rock-salt HoBi (strained +3% in shear between [110] and [001]) was studied in GGA-PBE, where its magnetization M equals 1.9 μB/atom.
Within GGA-PBE, Ba2MgIrO6 (Fm-3m) (P = 20 GPa) (remark: not the ground state) is found to have a magnetization M of 0.2 μB/atom.
Within GGA-PBEsol, CoTa2O6 (C2/m) is found to have a magnetization M of 0.3 μB/atom.
Ba3RhCrO6 (R-3c) was studied in PBE+U, where its magnetization M equals 0.0 μB/atom.
ZnCr2O4 (I4_1/amd) ((001) biaxial strain, ε = +0.75%) was studied in GGA-PBEsol, where its magnetization M equals 0.0 μB/atom.
TaWCo6 (P4/mmm) (-2.4% strain applied along the [110] axis) was studied in GGA-PBE (remark: doubtful), where its magnetization M equals 0.1 μB/atom.
Within rSCAN, CaMn2As2 (P-3m1) is found to have a magnetization M of 0.0 μB/atom.
Sr2MgReO6 (Fm-3m) (+3.6% shear strain between [001] and [110]) was studied in GGA-PBE, where its magnetization M equals 0.1 μB/atom.